First-principles data

Compound; System; Theory; Remark; Result
the (100) surface of θ (C2/m) Al2O3; bare, lowest termination found; r2SCAN+rVV10; not checked against measurements; surface energy 1.00 J/m²
(111) surface of non-polar orthorhombic (Pbcn) ZrO2; with water at a chemical potential of -1.0 eV from a free molecule's energy at 0 K, lowest termination found; r2SCAN+rVV10; "this method missed its lab check; the Pbcn crystal isn't quite a minimum"; surface energy 1.02 J/m²
the (010) surface of antipolar orthorhombic (Pbca) HfO2; long axis a, with water at a chemical potential of -1.0 eV from a free molecule's energy at 0 K, lowest termination found; r2SCAN+rVV10; this method missed its lab check; surface energy 1.24 J/m²
(110) surface of non-polar orthorhombic (Pbcn) Hf0.5Zr0.5O2; bare, lowest termination found; r2SCAN+rVV10; not checked against measurements; surface energy 1.75 J/m²
(210) surface of brookite (Pbca) TiO2; long axis a, with water at a chemical potential of -1.0 eV from a free molecule's energy at 0 K, lowest termination found; r2SCAN+rVV10; not checked against measurements; "surface energy 1.13 J/m²; water coverage 0 H2O per nm²"
(110) surface of rutile (P42/mnm) SnO2; bare, lowest termination found; r2SCAN+rVV10; not checked against measurements; surface energy 1.54 J/m²